Formula & Symmetry & System & Functional & Result & experimental value \\
\hline
monoclinic dithallium tritelluride (Tl2Te3) & Cc, monoclinic & - & PBE0 & a-axis length 12.109 Å; unit-cell parameter b 6.847 Å; c lattice constant 10.589 Å; unit cell parameter beta 122.01 degrees & - \\
tetragonal TlInSe2 & I4/mcm & on the r2SCAN+rVV10 structure & G₀W₀@PBE & theoretical band gap 1.36 eV & band gap = 1.2 eV (indirect) \\